[optB88-vdW//rev-vdW-DF2] the reaction CCCCC* → CCC* + C2* on Ru(0001) (remark: the same calculation in rev-vdW-DF2 missed its lab check; the barrier may be too low, as DFT didn't follow the whole path): E_a from the adsorbed reactant = 1.24 eV
[optB88-vdW//rev-vdW-DF2] elementary step SiH* → H* + Si* on Br/Mo(110) (Br precoverage 6.2 nm⁻²), A = 1.12 nm² (remark: the same calculation in rev-vdW-DF2 missed its lab check on clean surfaces' barriers): E_a from the adsorbed reactant = 0.48 eV, reverse activation barrier from the separately adsorbed products = 0.55 eV, ΔE_a,app (covered − clean), with gas-phase reference states = 0.58 eV